Calculated properties

AsBr2Cd2Sb (Pm); MS1 (remark: doubtful: it includes the strain energy of another functional's geometry); E_mix (ref. CdSbBr and CdAsBr, both P21/m) -0.414 meV atom⁻¹